YZn$_{2}$Ge$_{2}$ [Cmcm, orthorhombic], (001) surface, 6.0 Å thick film
functional: mBEEF
density of states N(E) averaged over approximately E$_{F}$ ± 0.2 eV: 0.555 states/eV per atom

HfZr$_{2}$Se$_{2}$Te$_{4}$ [P1, triclinic], tellurium-site antimony (SbTe) (site 1 of 4), 1 in every 16 substituted
functional: HSE06+D3(BJ)
remark: doubtful: it includes the strain energy of another functional's geometry
substitution energy E$_{sub}$: 1.55 eV

Hf$_{2}$Pt$_{2}$AlSb [I$\bar{4}$2d, tetragonal]
functional: N12
harmonic average of the effective mass of holes over crystal directions: 0.782 m0

TiV3 [Fm-3m], Hf substituting for Ti, 1 in 8
functional: AM05
remark: doubtful: it includes the strain energy of another functional's geometry
substitution energy E$_{sub}$: 0.42 eV

AgBO$_{2}$ [I$\bar{4}$2d, tetragonal]
functional: PBEsol
lowest optical-branch frequency at the BZ center (negative for an imaginary mode): 105.4 cm-1

PuCl$_{3}$ [P6$_{3}$/m, hexagonal], neutral helium at an interstitial site (He$_\text{i}$), 24-atom simulation cell
functional: optPBE-vdW
remark: doubtful
density of states N(E) averaged over approximately E$_{F}$ ± 0.4 eV: 1.378 states/eV per atom
spin polarization near the Fermi level: 100 %

LaNi$_{2}$In [P6$_{3}$/mmc, hexagonal]
functional: PET-OMat-S (machine-learned potential)
lowest optical-branch frequency at the BZ center (negative for an imaginary mode): 54.86 cm-1

MgScNO [P4/mmm, tetragonal], scandium-site yttrium (YSc), 1 in every 8 substituted
functional: PBEsol
substitution energy E$_{sub}$: 0.99 eV

rock-salt ZrC, zirconium-site cerium (CeZr), 1 in every 16 substituted
functional: HSE06
substitution energy E$_{sub}$: 2.04 eV

CoCu$_{5}$Al$_{4}$ [C2/m, monoclinic]
functional: PBEsol
magnetization M: 0.06 μB per atom

Mg$_{2}$RuPt$_{9}$ [P4/mmm, tetragonal], platinum-site silver (AgPt) (site 3 of 4), 1 in every 18 substituted
functional: PBEsol
density of states N(E) averaged over approximately E$_{F}$ ± 0.4 eV: 0.934 states/eV per atom

In$_{2}$BiS$_{4}$ [Imma, orthorhombic]
functional: SevenNet-0 (machine-learned potential)
formation energy per atom: -0.45 eV atom⁻¹

tetragonal HfO$_{2}$, hafnium-site erbium (ErHf), 1 in every 8 substituted
functional: r2SCAN
net spin magnetic moment per cell: 4 μB
maximum local spin moment: 3.252 μB

CsLaTe$_{2}$ [R3m, rhombohedral], (11$\bar{2}$0) surface, 7.0 Å thick film
functional: SG4
remark: doubtful: it includes the strain energy of another functional's geometry
surface energy σ: 0.43 J/m^2

Mn3Cu4Ge2 [P-62m], (10-10) surface, 12.0 Å film
functional: HISS
vacuum work function: 4.20 eV

Ti$_{2}$RuCoSi$_{2}$ [Pmn2$_{1}$, orthorhombic]
functional: r²SCAN+rVV10
density of states N(E) averaged over approximately E$_{F}$ ± 0.4 eV: 0.624 states/eV per atom

Sr$_{3}$Pd$_{2}$Al$_{9}$ [Immm, orthorhombic]
functional: LDA
density of states N(E) averaged over approximately E$_{F}$ ± 0.4 eV: 0.420 states/eV per atom

CoNiInSb [P2$_{1}$, monoclinic], (100) surface, 4.9 Å thick film
functional: HSE12s
magnetization M: 0.76 μB per atom

SrLaIr$_{2}$Ga$_{2}$ [P$\bar{3}$m1, trigonal], (11$\bar{2}$0) surface, 6.4 Å thick film
functional: r²SCAN+rVV10+SOC
vacuum work function: 3.42 eV

In$_{5}$SnSe$_{6}$ [Cm, monoclinic], well-separated dopants
functional: PBEsol
remark: doubtful: the average over energy may be far from the value at the Fermi level itself, and can even change the other way
density of states N(E) averaged over approximately E$_{F}$ ± 0.4 eV: 0.192 states/eV per atom

Ga3NPAs [Imm2], (010) surface, 7.4 Å film
functional: LDA
remark: doubtful: the gap is so narrow that the bands may be crossed or inverted
theoretical minimum direct band gap: 0.021 eV

LaYBC$_{2}$ [I4mm, tetragonal], (100) surface, 11.2 Å thick film
functional: r2SCAN
density of states N(E) averaged over approximately E$_{F}$ ± 0.2 eV: 0.442 states/eV per atom

RuCo$_{2}$CuAl$_{4}$ [C2/m, monoclinic]
functional: AM05
density of states N(E) averaged over approximately E$_{F}$ ± 0.4 eV: 0.419 states/eV per atom

Mn$_{2}$Ge [P6$_{3}$/mmc, hexagonal], (10$\bar{1}$0) surface, 10.7 Å thick film
functional: LDA
remark: doubtful: it includes the strain energy of another functional's geometry
surface energy σ: 2.28 J/m^2